{"formula": "hexagonal PdNi₅", "sg": "P-6m2", "xc": "HISS", "calculated energy band gap [eV]": 0.00}